First-principles data

Within r2SCAN, an O atom (bonded to 1 In and 2 Ga; 2.91 Å from the defect) (the lower in coupling of 2 such) at an O vacancy (charge 0; the missing O was bonded to 1 In and 2 Ga; nearest metals Ga at 1.5 Å, In at 1.5 Å, Ga at 2.5 Å, Ga at 3.3 Å and In at 3.4 Å) in a-In-Ga-O (cation ratio In:Ga = 1:2) (remark: such values missed their lab check; a learned potential made the glass) is found to have an oxygen-17 quadrupolar coupling C_Q of -4.33 MHz and an EFG asymmetry parameter η of 0.80.
Within r2SCAN+rVV10 with HSE06 band edges, argon in an interstitial position in alpha-As2Se3 (best-case growth conditions for incorporation, μ_Ar = 0 eV with the elemental standard state as zero) (remark: a lower state may be missing; not converged with the cell's size; not checked against measurements) is found to have a formation energy at the VBM for charge state +1 of 1.60 eV, a formation energy at the VBM for charge state 0 of 1.78 eV, a formation energy at the VBM for charge state -1 of 3.62 eV, a formation energy at the VBM for charge state -2 of 4.97 eV and an E_form (E_F at midgap) of 1.78 eV.
Within rev-vdW-DF2, the reaction Ru(Me-amd)2(CO)2* → Ru(Me-amd)(CO)2* + Me-amd* on Ru(10-15) precovered with 1.8 Me-amd per nm² (1.69 nm² cell, Me-amd: N,N'-dimethylacetamidinate) (remark: the barrier may be far too high, as the path may not begin at the reactant's lowest pose) is found to have a transition-state Ru–N bond length for the bond being broken of 2.70 angstrom, an absolute value of the transition-state imaginary frequency, frozen slab of 80 1/cm, a net charge on the adsorbate at the saddle point (Bader partitioning) of -1.41 e and a ZPVE correction to the forward barrier height of -0.05 eV.
An O atom (bonded to 3 Ga; 2.83 Å from the defect) at interstitial H (charge -1; as a hydroxyl; nearest metals Ga at 2.2 Å, Ga at 2.3 Å, In at 2.7 Å, Ga at 3.3 Å and Ga at 3.6 Å) in a-In-Ga-O (cation ratio In:Ga = 1:5) was studied in r2SCAN (remark: such values missed their lab check; a learned potential made the glass; the structure isn't a minimum in HSE06; it may ionize in a larger cell; metals trap two of the electrons, and in HSE06 such forms are almost never as stable as charge +1), where its oxygen-17 quadrupolar coupling C_Q equals 6.22 MHz and its EFG asymmetry parameter η equals 0.19.
A tungsten-for-titanium substitution in antiferrodistortive SrTiO3 (total magnetization (μB): 0 for q = +2, 1 for q = +1) was studied in HISS (remark: depends on the cell's size; may include a distortion of the host itself; from an extrapolated curve; such values missed their lab check), where its lattice relaxation energy in charge state +1, starting from the relaxed structure of charge state +2 equals 0.89 eV and its Huang–Rhys factor S for relaxation in charge state +1 from the geometry of charge state +2 equals 14.
Within TASK on r2SCAN geometries, AlSb (F-43m) with Si on 1.56% of the Sb sites (2.7×10²⁰ cm⁻³) (periodic array of neutral dopants, at the undoped r2SCAN+rVV10 lattice, no spin-orbit coupling) (remark: the same calculation in HSE06 missed its lab check) is found to have a computed bandgap shift upon doping, measured between the host-like band edges of -0.026 eV.
Within HSE06 on r2SCAN geometries, one Ti atom inserted into a silicon-rich a-SiN:H network containing 13% hydrogen (q = +1 e, averaged over the simulation cells) (remark: not checked against measurements; the glass is a bond-switching model) is found to have an E_m (10 Å, from lowest-energy site) of 3.04 eV.
A defect pair of a tin-for-gallium substitution and a nitrogen-for-arsenic substitution in cubic GaAs (charge 0, spin 1/2, about C3v symmetry, nucleus: N with 3 Ga at 2.03 Å and 1 Sn at 2.37 Å, part of the defect and with the most spin) was studied in HSE06, where its ¹⁴N A-tensor eigenvalue of smallest magnitude equals 113 MHz, its ¹⁴N A-tensor eigenvalue of intermediate magnitude equals 113 MHz, its largest-magnitude principal component of the nitrogen-14 hyperfine interaction equals 138 MHz and its part of the ¹⁴N hyperfine constant a_iso due to core-electron spin polarization equals -6.58 MHz.
the gas-phase silylation Ti(CH3)2Cp2 + SiH4 → Ti(SiH3)(CH3)Cp2 + CH4 was studied in transition-state theory with Eckart tunneling on ωB97M-V//ωB97X-D3(BJ) (remark: not checked against measurements), where its common logarithm of the high-pressure limiting rate coefficient in cm³ molecule⁻¹ s⁻¹ at 100 °C equals -32.1, its common logarithm of the high-pressure limiting rate coefficient in cm³ molecule⁻¹ s⁻¹ at 200 °C equals -28.5, its common logarithm of the high-pressure limiting rate coefficient in cm³ molecule⁻¹ s⁻¹ at 300 °C equals -26.0 and its common logarithm of the high-pressure limiting rate coefficient in cm³ molecule⁻¹ s⁻¹ at 400 °C equals -24.3.
one B atom on free-standing pristine monolayer 1H-WSe2 (at its deepest site) was studied in RPBE-D3(0) on r2SCAN+rVV10 geometries (remark: a lower site may be missing), where its net magnetic moment equals 1 Bohr magnetons.
Within r2SCAN+rVV10, the etch step (*N)2(*NH)SiH + HF(g) + NH3(g) → (*N)2(*NH)SiF + H2(g) + NH3(g) (HF replacing H, with NH3 as the proton's relay) on β-Si3N4(0001) with 6.0 Si-H and 6.0 NH per nm² (computational cell spanning 1.50 nm² in the surface plane) (remark: the saddle covers only part of the step) is found to have a ZPE(TS) − ZPE(adsorbed reactant) of -0.02 eV and a zero-point correction to the barrier measured from the separated reactants of 0.14 eV.
Within PBEsol on HSE06 geometries, a defect pair of a nitrogen-for-oxygen substitution and a silver-for-zinc substitution in B4 ZnO (charge +2, spin 1, about Cs symmetry, nucleus: N with 1 O at 1.26 Å, 1 Zn at 2.05 Å and 1 Ag at 2.13 Å, part of the defect and with the most spin) is found to have an isotropic part of the nitrogen-14 hyperfine tensor of 12.5 MHz, a dipolar hyperfine coupling T of ¹⁴N (A∥ = A_iso + 2T) of -13.2 MHz, a ¹⁴N nuclear quadrupole coupling constant of 2.12 MHz and a local spin population from Voronoi analysis of 0.933 electrons.